First-principles data

Calculations on CdO₄Zn₃ (Pm3̄m) with r²SCAN yield a θ_D from the mean sound velocity of 459.2 K. Calculations on cubic gallium arsenide with PBE yield a θ_D from the mean sound velocity of 322.6 K. Experiment gives GaAs (F-43m) a Debye temperature of 362 K (273.2 K, calorimetric). Calculations on CdMgO₂ (P4/mmm) with rSCAN yield a θ_D from the mean sound velocity of 522.0 K. With PET-OMat-S (machine-learned potential), we obtain for Bi₃LiNa₂S₆ (C2/m) a θ_D from the mean sound velocity of 244.1 K. With MACE-MPA-0+D3(BJ) (machine-learned potential), we obtain for Ga₂PSb (Pmc2₁) a θ_D from the mean sound velocity of 310.5 K. With SevenNet-l3i5+D3(BJ) (machine-learned potential), we obtain for La₂O₆ScY (R3) a θ_D from the mean sound velocity of 429.1 K. Calculations on CsK₂Nb₄O₁₂Rb (I4/mmm) with PBEsol yield a θ_D from the mean sound velocity of 653.0 K. With PBE, we obtain for 3C-silicon carbide (F4̄3m) a θ_D from the mean sound velocity of 1148 K. In the lab, it shows a Debye temperature of 1200 K (3C, 300 K). With LDA, we obtain for B₃GaP₂Sb₂ (Cmm2) (remark: doubtful: the k-mesh, or the interpolation on it, may be too coarse) a θ_D from the mean sound velocity of 519.0 K. Calculations on Na3Cl2Br (P-6m2) with PBE yield a θ_D from the mean sound velocity of 214.7 K. With EAM (force field), we obtain for CoAu (P4/mmm) a θ_D from the mean sound velocity of 249.8 K. With MACE-MPA-0 (machine-learned potential), we obtain for CuNi₅ (Cm) a θ_D from the mean sound velocity of 438.7 K. Calculations on CsKSnCl6 (F-43m) with PET-MAD-S 1.6 (machine-learned potential) yield a θ_D from the mean sound velocity of 159.7 K. Calculations on Al₄O₁₀TiZr (Amm2) with r²SCAN yield a θ_D from the mean sound velocity of 713.8 K and a max. Γ phonon freq. (computed cell) of 875.8 cm^-1. With PBEsol, we obtain for As₅Ga₃In₂ (C2) a θ_D from the mean sound velocity of 282.7 K. With r²SCAN, we obtain for Al₂CoRu (P4/mmm) a θ_D from the mean sound velocity of 616.1 K. Calculations on InGa2AlO6 (Cm) with SevenNet-0 (machine-learned potential) yield a θ_D from the mean sound velocity of 479.0 K. With SevenNet-l3i5 (machine-learned potential), we obtain for C₂GeSi₃ (Imm2) a θ_D from the mean sound velocity of 611.1 K. With PBEsol, we obtain for Ge₄SeTe₃ (R3m) a θ_D from the mean sound velocity of 253.5 K. Calculations on Ba₂I₂O (Ibam) with MACE-MPA-0 (machine-learned potential) yield a θ_D from the mean sound velocity of 145.1 K. With PBEsol, we obtain for Pb2SeS (P4/mmm) a θ_D from the mean sound velocity of 215.2 K. With PET-OMat-S (machine-learned potential), we obtain for Hf3ZrAl4N8 (P-3m1) a θ_D from the mean sound velocity of 656.9 K. Calculations on AlO₆PbScSn (R3) with SevenNet-0 (machine-learned potential) yield a θ_D from the mean sound velocity of 426.8 K. With r2SCAN+D3(BJ)-ATM, we obtain for BaGeLi₂Se₄ (I4̄2m) a θ_D from the mean sound velocity of 240.6 K.